## Co$_4$Mn$_3$Ge (I4/mmm, No. 139)
r2SCAN meta-GGA results
net magnetization: 1.94 μ_B/atom